{"compound": "Zr2PbC", "space_group": "P63/mmc", "system": "(10-12) surface", "method": "DFT-PBEsol", "vacuum work function [eV]": 3.36}
{"compound": "(110)-oriented Hf3OZn3 surface", "space_group": "Fd-3m, cubic", "method": "DFT-r2SCAN", "surface energy [J/m2]": 1.78}
{"compound": "In3Ni", "space_group": "Pnma, orthorhombic", "method": "r2SCAN+rVV10", "incompressibility [GPa]": 83}
{"compound": "KH2AsO4", "space_group": "Fdd2", "method": "DFT-HSE06", "computed direct band gap [eV]": 6.15}
{"compound": "Na2Se3Sn2", "space_group": "I2_13, cubic", "method": "r2SCAN with spin-orbit coupling", "r²SCAN spin-splitting energy ΔE at the VBM [meV]": 99, "r2SCAN spin splitting at the conduction band minimum [meV]": 247, "valley splitting Δv of the valence band edge at the r²SCAN level [meV]": 99}
{"compound": "(011)-oriented Si3Ta2V3 surface", "space_group": "Ibam, orthorhombic", "method": "DFT-r2SCAN", "vacuum work function [eV]": 4.16}
{"compound": "HgSe3Zn2", "space_group": "Cc, monoclinic", "system": "neutral vacant Zn site (Va_Zn), Zn-rich", "method": "r2SCAN+rVV10", "energy of formation [eV]": 3.23}
{"compound": "monoclinic CdO6Sr2W", "method": "DFT-r2SCAN", "calculated density [g/cm3]": 6.90, "energy relative to competing phases [meV/atom]": -6, "cohesive energy (E_coh) [eV/atom]": 5.60}
{"compound": "Tc2FeCo", "space_group": "F-43m", "system": "no spin", "method": "DFT-r2SCAN", "E_form [eV/atom]": 0.52}
{"compound": "CdPt2Sb", "space_group": "Fm-3m, cubic", "method": "r2SCAN+rVV10", "volume per atom [Å³/atom]": 18.0}
{"compound": "(331)-oriented In2LiRh surface", "space_group": "Fm-3m, cubic", "method": "DFT-r2SCAN", "remark": "perhaps lowered by a distortion", "surface energy [J/m2]": 0.95}
{"compound": "CaGaSm", "space_group": "Pnma, orthorhombic", "method": "DFT-r2SCAN", "E_form [eV/atom]": -0.51}
{"compound": "KNa2Sb", "space_group": "Fm-3m", "method": "DFT-r2SCAN", "volume per atom [Å³/atom]": 28.7}
{"compound": "La3GaBr3", "space_group": "Pm-3m", "method": "r2SCAN+rVV10", "shear modulus [GPa]": 27, "elastic modulus [GPa]": 67}
{"compound": "FeCu3Si8P12", "space_group": "P1", "method": "DFT-r2SCAN", "calculated density [g/cm3]": 3.26, "energy relative to competing phases [meV/atom]": 34, "cohesive energy (E_coh) [eV/atom]": 4.18}
{"compound": "RhTe31Zr32", "space_group": "Cm, monoclinic", "method": "DFT-r2SCAN", "volume per atom [Å³/atom]": 24.7}